* layer-doped Pca21 ZrO2 (Al cation fraction 12.5%, adjacent cation planes parallel to the ab plane filled in succession, charge compensated by vacancies on 3.12% of the O sublattice), cell and ions relaxed to zero stress, Zr28Al4O62 cell, single-domain state, 1 along the long axis, 3 along P measured from the fluorite phase: DFT-r2SCAN (remark: not checked against measurements; the polar phase is strongly distorted) piezoelectric tensor component e33 -0.94 C m⁻², piezoelectric tensor component e31 -1.69 C m⁻², piezoelectric tensor component e32 -1.51 C m⁻², piezoelectric tensor component e15 -0.16 C m⁻², piezoelectric tensor component e24 0.96 C m⁻²
* beryllium- and germanium-codoped wurtzite GaN, with 4.17% and 4.17% of cation sites occupied, respectively, zero stress, single Ga44Be2Ge2N48 SQS, monodomain state: r²SCAN+rVV10 (remark: not checked against measurements) piezoelectric tensor component e33 0.74 C m⁻², piezoelectric tensor component e31 -0.42 C m⁻², piezoelectric tensor component e15 -0.29 C m⁻², e31,eff of a substrate-clamped thin film -0.60 C m⁻²
* Sr-doped polar orthorhombic (Pca2_1) Hf0.5Zr0.5O2 with Sr on 3.12% of cation sites, compensating vacancies on 1.56% and uncompensated vacancies on 1.56% of the O sites, fully relaxed, one Zr16Hf15SrO62 special quasirandom structure (SQS), single-domain, x_1 along the long axis and x_3 along P, with P referenced to fluorite: DFT (LDA) (remark: not checked against measurements) piezoelectric tensor component e33 -1.22 C m⁻², piezoelectric tensor component e31 -0.71 C m⁻², piezoelectric tensor component e32 -1.18 C m⁻², piezoelectric tensor component e15 0.03 C m⁻², piezoelectric tensor component e24 0.80 C m⁻²
* holmium-doped Hf0.5Zr0.5O2 in the polar Pca2_1 phase, Ho on 12.5% of cation sites with compensating V_O on 3.12% of O sites, fully relaxed, one Hf14Zr14Ho4O62 special quasirandom structure (SQS), single-domain, x_1 along the long axis and x_3 along P, with P referenced to fluorite: DFT (LDA) (remark: not checked against measurements; functionals disagree widely) piezoelectric tensor component e33 -0.80 C m⁻²